According to DFT-HSE06, CmS2 [Fm-3m] has a total magnetic moment per atom of 2.00 μB per atom.

At the PBE0 level, CrSiSe3 [R-3] shows a total magnetic moment per atom of 0.60 μB per atom.

At the r2SCAN50 level, BaSrLa2CoTe2O12 [R3] shows a total magnetic moment per atom of 0.16 μB per atom.

According to DFT-r2SCAN, IrF4 [Fdd2] (-1% (100) biaxial strain) has a total magnetic moment per atom of 0.20 μB per atom.

At the DFT (LDA) level, MnIr3 [I4/mmm] (120° spiral magnetic order) shows a total magnetic moment per atom of 0.00 μB per atom.

According to DFT-PBEsol, Sr2FeTaO6 [P4/mmm] (+2% biaxial strain in the (001) plane) has a total magnetic moment per atom of 0.37 μB per atom.

At the DFT-HSE06 level, Hg3Mn3Se2Te4 [P3m1] shows a total magnetic moment per atom of 1.25 μB per atom.

According to rVV10, PuRh2Si2 [I4/mmm] (+2% (100) biaxial strain) (remark: not the ground state) has a total magnetic moment per atom of 1.07 μB per atom.

At the DFT-PBEsol level, NpSi2 [C2/c] (uniaxial strain ∥ [010]: +3.6%, transverse dimensions constant) shows a total magnetic moment per atom of 0.00 μB per atom.

According to PBEsol+SOC, FeCo9Ni2 [P3m1] has a total magnetic moment per atom of 1.51 μB per atom.

According to DFT-PBEsol, RuCo3Pt2Ni2 [P-4m2] (at 4 GPa) has a total magnetic moment per atom of 0.74 μB per atom.

According to DFT-PBEsol, Fe2Pt3Pd2 [C2/m] (on the lattice of Fe2Pt3Ni2) has a total magnetic moment per atom of 0.97 μB per atom.

According to DFT-HSE06, LaCoRhPt3 [Imma] (remark: not the ground state) has a total magnetic moment per atom of 0.47 μB per atom.

According to DFT (LDA), Co2Ag3Al3 [P4/mmm] (under an applied pressure of 2.5 GPa) has a total magnetic moment per atom of 0.06 μB per atom.

At the PBEsol+SOC level, CoPd [Pmma] shows a total magnetic moment per atom of 1.11 μB per atom. When CoPd (Fm-3m) is measured, the saturation moment per atom is 1.16 μB (extrapolated to 0 K and infinite field, magnetic induction).

According to DFT-HSE06, SrFe2Se4 [I4/m] (+1.6% (001) biaxial strain) has a total magnetic moment per atom of 0.86 μB per atom.

According to optPBE-vdW, Mn2N [Pbcn] (spins alternating (100) planes) has a total magnetic moment per atom of 0.00 μB per atom.

At the TM level, CoNiPd2 [P-6m2] shows a total magnetic moment per atom of 0.82 μB per atom.

According to DFT-PBEsol, Mn3Co2PtNi2 [Fmm2] (+2.4% equibiaxial strain in (001), other strain components zero) (remark: doubtful) has a total magnetic moment per atom of 0.00 μB per atom.

According to r2SCAN+D3(BJ), C12H10CuN12 [P-1] (+1.5% (001) biaxial strain) has a total magnetic moment per atom of 0.03 μB per atom.

At the N12 level, NbMn8Fe3 [P3m1] shows a total magnetic moment per atom of 0.24 μB per atom.

According to r2SCAN+rVV10, corundum-type V2O3 [R-3c] (+1% (11-20) biaxial strain) has a total magnetic moment per atom of 0.80 μB per atom.

At the DFT-r2SCAN level, Ti4NbCu3 [P4/mmm] shows a total magnetic moment per atom of 0.35 μB per atom.

According to DFT-r2SCAN, Mn2Fe3Pt5 [P4/mmm] (remark: not the ground state) has a total magnetic moment per atom of 1.98 μB per atom.